DFT results

orthorhombic K2Si2O5 in Pbcn by HSE06 hybrid DFT -> magnetic moment per atom 0.0 μ_B/atom
monoclinic HfNiLi2O4 in P2/c by r2SCAN+U -> V/N 10 Å3/atom
HfAs in R3m by r2SCAN+rVV10 -> shear elastic modulus 76 GPa, elastic modulus (E) 193 GPa
Hf3Ni3Sb4 in I-43d by r2SCAN meta-GGA -> formation energy per atom -0.6 eV/atom
orthorhombic Sc4Ca3O8 in Cmcm by r2SCAN, from the optical spectrum -> intraband plasma frequency 2.72 eV
cubic Cs4GeSe4 in P-43n by r2SCAN+rVV10 -> K0 18 GPa
orthorhombic InSmS3 in Pmc2_1 by HSE06+D3 -> V/N 22 Å3/atom
monoclinic Pt2GeP2S in P2_1 by HSE06 hybrid DFT -> formation energy per atom -0.8 eV/atom
trigonal SnCd3Na2O6 in P3_112, temperature: 300 by Boltzmann equation in the hybrid HSE06 -> mean phonon thermal conductivity at 300 K from Boltzmann transport with the HSE06 hybrid functional 1.86 W/m·K, lattice thermal conductivity along the least conductive direction at 300 K (BTE, HSE06) 1.32 W/m·K, max/min LTC anisotropy at 300 K (DFT-HSE06 + BTE) 1.61, HSE06 mean relative line width of the phonon modes at 300 K from the Peierls-Boltzmann equation 4.13 %, κC/(κP + κC) at 300 K (phonon BTE, HSE06) 30.58 %
triclinic VHgO3 in P-1 by r2SCAN meta-GGA -> crystallographic density Dx 6.74 g/cc, signed distance to the hull of all other phases (positive above) -35 meV atom⁻¹, cohesive energy per atom 4.62 eV/atom
triclinic Al6Mg5O14 in P-1 by DD-RSH-CAM -> computed DD-RSH-CAM Eg(min. direct) − Eg(fundamental) 0.02 eV
In2P2O7 in P21/c by HSE06 hybrid DFT -> computed Eg 4.8 eV
RuBe2 in P-62m by r2SCAN meta-GGA -> crystallographic density Dx 6.94 g/cc, cohesive energy per atom 5.06 eV/atom, density of states at the Fermi energy 0.099 per eV per atom
rhombohedral ScNa7Se2 in R-3m, spin-orbit: if heavy by phonons alone in r2SCAN, at 300 K -> resistivity due to electron-phonon scattering at 300 K 10.22 micro-ohm cm, electron MFP at 300 K (r²SCAN, incl. SOC correction if any) 24.3 nm
monoclinic TiMn2O6 in C2/m by r2SCAN meta-GGA -> shear elastic modulus 82 GPa, elastic modulus (E) 214 GPa
AlVO4 in Cmcm, temperature: 300 by Boltzmann equation in PET-MAD, on a structure that the potential relaxed and DFT didn't -> average κL at 300 K (MLIP, BTE) 21.99 W/m·K, largest principal value of the lattice thermal conductivity tensor at 300 K (machine learning interatomic potential, phonon BTE) 25.29 W/m·K, smallest eigenvalue of κ_lat (ML potential, phonon BTE, T = 300 K) 18.70 W/m·K, ratio of largest to smallest principal lattice thermal conductivity at 300 K from the phonon Boltzmann equation with a machine-learnt potential 1.35, average isotopically pure lattice thermal conductivity at 300 K (BTE, machine-learning potential) 22.02 W/m·K, MLIP-BTE average phonon linewidth normalized by frequency at 300 K 0.95 %
orthorhombic Ca7Si3O in Cmcm by an independent-particle absorption spectrum (r2SCAN, shifted to HSE06's gap) -> computed energy of the absorption threshold above the fundamental gap 0.01 eV
CaPb3Te4 in Pm-3m by r2SCAN+rVV10 -> crystallographic density Dx 7.20 g/cc, signed distance to the hull of all other phases (positive above) 6 meV atom⁻¹, cohesive energy per atom 3.54 eV/atom
tetragonal WTiN2 in P4/mmm by r2SCAN meta-GGA -> magnetic moment per atom 0.0 μ_B/atom
rhombohedral Ag3Rb11O5 in R-3m by r2SCAN+rVV10 -> V/N 25 Å3/atom
Ca3Pd in Pnma by r2SCAN, from the optical spectrum -> intraband plasma frequency 2.72 eV
Ca2Dy2Ti2TaNbO8N4 in P1 by r2SCAN meta-GGA (remark: 4f moments left out) -> magnetic moment per atom 0.0 μ_B/atom
rhombohedral TlBiHf2B4O12 in R-3 by r2SCAN meta-GGA -> crystallographic density Dx 6.54 g/cc, signed distance to the hull of all other phases (positive above) 35 meV atom⁻¹, cohesive energy per atom 6.45 eV/atom
triclinic Ti3Cr2GeO11 in P-1 by HSE06, on the structure from r2SCAN+U -> optical permittivity ε_opt 5.20
monoclinic V3BiLa2O12 in C2/c by r2SCAN meta-GGA -> crystallographic density Dx 5.80 g/cc, signed distance to the hull of all other phases (positive above) 13 meV atom⁻¹, cohesive energy per atom 6.12 eV/atom
cubic ordered Mg0.25Zn0.75S in P-43m, temperature: 300, mass of: Mg, mass: 9.0 by Boltzmann equation in r2SCAN, with Mg's mass set to 9 -> wave-like tunneling fraction of the lattice thermal conductivity at 300 K from the Boltzmann transport equation in r2SCAN with the mass of one element altered 1.20 %, Γ_4ph/Γ_total of heat-carrying phonons at 300 K (r2SCAN, BTE, mass of one element changed) 10.8 %, phonon mean free path at 50% cumulative lattice thermal conductivity at 300 K (BTE, r2SCAN, one element's mass changed) 279.0 nm, κL along a at 300 K (BTE, r2SCAN, one element's mass modified) 17.20 W/m·K, b-axis lattice thermal conductivity at 300 K (BTE, r2SCAN) with the atomic mass of one element changed 17.20 W/m·K, phonon thermal conductivity in the c direction at 300 K from the BTE with r2SCAN force constants and one element assigned a different mass 17.20 W/m·K
trigonal WN2H2 in P-3m1 by r2SCAN meta-GGA -> minimum plasma frequency over polarization directions 1.23 eV, intermediate-to-maximum principal plasma frequency ratio 1, α_sol (flat surface) 49 %, light transmittance τv of a layer of thickness 10 nm under daylight illumination 56 %, plasmonic quality factor −ε1/ε2 at 633 nm 1.10, R(633 nm) 55 %
cubic Ni2GeO4 (310) surface in Fd-3m by r2SCAN+U -> surface energy σ 1.9 J m⁻²
cubic GeWO4 in P2_13, temperature: 600, bands: hse06, carriers: holes, doping: 19 by AMSET without the carriers' screening of phonons (r2SCAN's bands fitted to HSE06's, with spin-orbit coupling) -> μp at 600 K from AMSET 0.0 cm² V⁻¹ s⁻¹, hole drift mobility along the second-best axis at T = 600 K from AMSET 0.0 cm² V⁻¹ s⁻¹, fraction of hole scattering due to polar phonons in the pure crystal at 600 K 96 %, polar optical phonon scattering rate of holes in the pure crystal at 600 K 1133.9 per ps, AMSET-calculated mobility at 600 K for a hole concentration of 10¹⁹ cm⁻³ 0.0 cm² V⁻¹ s⁻¹, AMSET-predicted p-type electrical conductivity at a carrier density of 10¹⁹ cm⁻³ and T = 600 K 0.00 S/cm
tetragonal V3B7O12NI in I-4c2 by r2SCAN+U -> V/N 9 Å3/atom
tetragonal ordered Mg0.2Cd0.8Cu in P4/m by r2SCAN meta-GGA -> crystallographic density Dx 8.46 g/cc, signed distance to the hull of all other phases (positive above) 75 meV atom⁻¹, cohesive energy per atom 2.52 eV/atom, density of states at the Fermi energy 0.27 per eV per atom
Pb3BiTe2 in P-3m1 by r2SCAN+rVV10 -> formation energy per atom -0.2 eV/atom